{"compound": "the gas-phase dissociative ionization e⁻ + WF3Cl2 → WF2Cl2 + F⁺ + 2 e⁻", "method": "PBE0-D3(BJ)//ωB97X-D3(BJ)", "remark": "not checked against measurements", "0 K thermochemical limit for the reaction [eV]": 22.16}